DFT results

compound & symmetry & theory & heat of formation [eV per atom] \\
\hline
Mn$_2$F$_5$ (manganese fluoride) & Immm & r2SCAN+U & -2.81 \\
GdBi(PO4)2 & I-4m2 & DFT-r2SCAN & -2.65 \\